DFT results

BaAsF (space group Cmcm, no. 63)
functional: HSE12
remark: doubtful: the k-mesh, or the interpolation on it, may be too coarse
D(E) averaged from about 0.2 eV below to about 0.2 eV above E_F: 0.180 states/eV per atom

AuCuIn2Sn4 (space group P3m1, no. 156)
functional: r²SCAN
remark: doubtful
D(E) averaged from about 0.2 eV below to about 0.2 eV above E_F: 0.366 states/eV per atom

V2Cu (space group Fmmm), +2.4% biaxial strain in the (001) plane
functional: optB88-vdW
remark: doubtful: the k-mesh, or the interpolation on it, may be too coarse
D(E) averaged from about 0.2 eV below to about 0.2 eV above E_F: 0.905 states/eV per atom

Zr2GeC (space group P63/mmc), on the lattice of Zr2PbC
functional: r²SCAN+SOC
D(E) averaged from about 0.2 eV below to about 0.2 eV above E_F: 0.439 states/eV per atom

TiBrI2 (space group Ama2), +1% uniaxial strain along [010]
functional: vdW-DF-cx
remark: doubtful: the k-mesh, or the interpolation on it, may be too coarse
D(E) averaged from about 0.2 eV below to about 0.2 eV above E_F: 1.189 states/eV per atom
spin polarization ratio near the Fermi energy: 83.52 %
largest single-site spin moment (m_max): 0.455 μB

CrV3P4 (space group Pm, no. 6), -1% isotropic strain within the (001) plane
functional: HSEsol
remark: doubtful: the average over energy may be far from the value at the Fermi level itself, and can even change the other way
D(E) averaged from about 0.2 eV below to about 0.2 eV above E_F: 0.357 states/eV per atom

Sc5Ag4Cd (space group P4/mmm, no. 123)
functional: HSE
D(E) averaged from about 0.2 eV below to about 0.2 eV above E_F: 0.588 states/eV per atom

HfTa2C (space group Cmmm, no. 65), uniaxial strain ∥ [100]: +3%
functional: r²SCAN
D(E) averaged from about 0.2 eV below to about 0.2 eV above E_F: 0.483 states/eV per atom
Fermi velocity averaged over the Fermi surface: 4.670 10⁵ m/s
E_strain: 13.08 meV/atom
uniaxial stress (tension positive): 8.646 GPa

Y3SiN (space group Pm-3m, no. 221)
functional: r²SCAN
remark: doubtful: two programs disagree under PBEsol
D(E) averaged from about 0.2 eV below to about 0.2 eV above E_F: 0.531 states/eV per atom

WC-type WN, shear strain of +6.75% between the [0001] and [1-100] directions
functional: rSCAN
D(E) averaged from about 0.2 eV below to about 0.2 eV above E_F: 0.519 states/eV per atom
Fermi velocity averaged over the Fermi surface: 6.657 10⁵ m/s
E_strain: 17.83 meV/atom
τ: 8.091 GPa

Mg5Y (space group P4/mmm, no. 123)
functional: vdW-DF-cx
D(E) averaged from about 0.2 eV below to about 0.2 eV above E_F: 0.561 states/eV per atom

PrMo2Si2C (space group P4/mmm, no. 123), -2.25% isotropic strain within the (001) plane
functional: vdW-DF3-opt1
D(E) averaged from about 0.2 eV below to about 0.2 eV above E_F: 0.541 states/eV per atom
E_strain: 23.54 meV/atom
mean in-plane stress (negative in compression): -10.68 GPa

HfWSi (space group P-62m, no. 189)
functional: r²SCAN
D(E) averaged from about 0.2 eV below to about 0.2 eV above E_F: 0.910 states/eV per atom

TaMo2W3Al2 (space group C2, no. 5)
functional: r²SCAN+rVV10
D(E) averaged from about 0.2 eV below to about 0.2 eV above E_F: 0.297 states/eV per atom

NbIr3Al2 (space group P4/mmm, no. 123)
functional: WC
D(E) averaged from about 0.2 eV below to about 0.2 eV above E_F: 0.287 states/eV per atom

Bi2Te3-type In2Te3 (space group R-3m), +4.5% shear strain between [1-100] and [11-20]
functional: LDA
D(E) averaged from about 0.2 eV below to about 0.2 eV above E_F: 0.320 states/eV per atom

Lu3PbC (space group Pm-3m)
functional: r²SCAN
D(E) averaged from about 0.2 eV below to about 0.2 eV above E_F: 0.420 states/eV per atom
VRH shear modulus G: 70.62 GPa
Young's modulus (Voigt–Reuss–Hill average): 168.8 GPa
elastic stiffness coefficient c11: 199.7 GPa
elastic stiffness coefficient c12: 38.53 GPa
elastic stiffness coefficient c44: 64.65 GPa

Ni5SnAs2 (space group Immm, no. 71)
functional: HSE
D(E) averaged from about 0.2 eV below to about 0.2 eV above E_F: 0.408 states/eV per atom

Rh5Co (space group P-3m1)
functional: rVV10
D(E) averaged from about 0.2 eV below to about 0.2 eV above E_F: 1.427 states/eV per atom
spin polarization ratio near the Fermi energy: -8.08 %
VRH shear modulus G: 132.6 GPa
Young's modulus (Voigt–Reuss–Hill average): 334.0 GPa
elastic stiffness coefficient c11: 438.2 GPa
elastic stiffness coefficient c12: 143.4 GPa

beta-Sn (space group I4_1/amd, no. 141)
functional: SG4
D(E) averaged from about 0.2 eV below to about 0.2 eV above E_F: 0.458 states/eV per atom
Fermi velocity averaged over the Fermi surface: 13.06 10⁵ m/s

MnRu2PtNi4 (space group P4/mmm), on the lattice of MnCo2PtNi4
functional: LDA
D(E) averaged from about 0.2 eV below to about 0.2 eV above E_F: 1.396 states/eV per atom
spin polarization ratio near the Fermi energy: 11.31 %
largest single-site spin moment (m_max): 1.494 μB

W3Mo4 (space group I4/mmm, no. 139)
functional: HSEsol
remark: doubtful
D(E) averaged from about 0.2 eV below to about 0.2 eV above E_F: 0.431 states/eV per atom

Mg2PtPd3 (space group Cmmm, no. 65)
functional: HSE
D(E) averaged from about 0.2 eV below to about 0.2 eV above E_F: 0.291 states/eV per atom

PrAgAl3 (space group I4mm, no. 107)
functional: GGA-PBEsol
D(E) averaged from about 0.2 eV below to about 0.2 eV above E_F: 1.782 states/eV per atom
spin polarization ratio near the Fermi energy: 81.88 %
largest single-site spin moment (m_max): 2.092 μB

FeCoNi2 (space group I4/mmm, no. 139), +2.4% isotropic strain within the (001) plane
functional: optPBE-vdW
D(E) averaged from about 0.2 eV below to about 0.2 eV above E_F: 0.761 states/eV per atom
Fermi velocity averaged over the Fermi surface: 3.049 10⁵ m/s
spin polarization ratio near the Fermi energy: -59.71 %
largest single-site spin moment (m_max): 2.758 μB
E_strain: 10.89 meV/atom
mean in-plane stress (negative in compression): 6.119 GPa

TiMoReS6 (space group Cm, no. 8), uniaxial strain ∥ [100]: +2.4%
functional: rev-vdW-DF2
D(E) averaged from about 0.2 eV below to about 0.2 eV above E_F: 0.211 states/eV per atom
E_strain: 0.891 meV/atom
uniaxial stress (tension positive): 0.690 GPa

Co2Pt5Ni3 (space group C2/m, no. 12), under biaxial strain of +1.6% in the (001) plane, other dimensions fixed
functional: r²SCAN-L
D(E) averaged from about 0.2 eV below to about 0.2 eV above E_F: 1.066 states/eV per atom
spin polarization ratio near the Fermi energy: -59.87 %
largest single-site spin moment (m_max): 1.999 μB

Pt4Au3Sn (space group I4/mmm), on the lattice of Pt4Cu3Sn
functional: GGA-PBEsol
D(E) averaged from about 0.2 eV below to about 0.2 eV above E_F: 0.321 states/eV per atom

RuPt6Ag3 (space group P3m1, no. 156)
functional: HSE12
D(E) averaged from about 0.2 eV below to about 0.2 eV above E_F: 0.551 states/eV per atom

VCu2Ge (space group I4/mmm, no. 139), uniaxial strain ∥ [110]: +2%
functional: LDA
D(E) averaged from about 0.2 eV below to about 0.2 eV above E_F: 0.805 states/eV per atom
Fermi velocity averaged over the Fermi surface: 3.399 10⁵ m/s
E_strain: 3.657 meV/atom
uniaxial stress (tension positive): 4.706 GPa

Ti4PdCu (space group I422, no. 97)
functional: r²SCAN
D(E) averaged from about 0.2 eV below to about 0.2 eV above E_F: 1.274 states/eV per atom
energy relative to the P4/mmm phase: 125.7 meV/atom

Sr2Rh2Ni (space group Immm, no. 71)
functional: r²SCAN
D(E) averaged from about 0.2 eV below to about 0.2 eV above E_F: 0.842 states/eV per atom